Calculations on tetragonal Mg-Hf-Cu compound MgHfCu2 [P4/mmm] with GGA-PBEsol yield a density of states N(E) averaged over approximately EF ± 0.2 eV of 0.656 states/eV per atom, an average Fermi velocity of 4.487 10⁵ m/s, a G_VRH of 36.04 GPa, an E_VRH of 95.26 GPa, a c11 of 101.3 GPa and a c12 of 79.45 GPa.
With r²SCAN, we obtain for monoclinic ZnSrBaO2Br2 [Cm] a volume per atom of 23.6 Å³ per atom.
With r²SCAN, we obtain for tetragonal LiAg2AsSe4 [I-4] a ρ_calc of 5.059 g/cm3, an average distance from each atom to its closest neighbor of 2.451 Å, a lattice parameter a of 5.965 Å, a c-axis length of 11.32 Å and a mean distance between the lithium site and the 4 closest atoms of 2.520 Å.
Calculations on tetragonal cesium lithium zinc selenide CsLiZnSe2 [I-4m2] with r²SCAN yield a hole effective mass (harmonic mean over directions) of 0.638 m0.